Calculated properties

1. TlCuTh (P6₃mc): r2SCAN magnetic moment per atom 0.00 Bohr magnetons per atom
2. TlIrCs₂H₆ (Fm3̄m): HSE06 E_f -0.26 eV atom⁻¹
3. GaCuMg (Imma): r2SCAN E_f -0.20 eV atom⁻¹
4. SnBaTeS (P4mm), start: r²SCAN: G0W0@r2SCAN lowest direct r2SCAN+G0W0 bandgap 1.03 eV, difference between the direct and fundamental band gaps (G0W0 from r2SCAN) 0.08 eV
5. SnSb (P3̄m1): vdW-DF-cx magnetic moment per atom 0.00 Bohr magnetons per atom
6. CoMoNb (Fmmm): PBEsol with the coupling to phonons electronic specific heat coefficient γ 12.06 mJ/(mol K²)
7. HfGeO4 (I41/a): r2SCAN electronic part of the relative permittivity (εel) 4.34, frequency of the softest optical mode at the Brillouin-zone center 144 cm^-1, highest phonon frequency at Γ with the non-analytical term correction 830 cm^-1
8. CuAgSe₂ (P4̄m2): linear response in PBEsol EPC constant λ 0.64